Simulation summary

When Zn₂Ta₂O₇ (C2/m, No. 12) is calculated with r²SCANh, the calculated energy gap is 4.88 eV.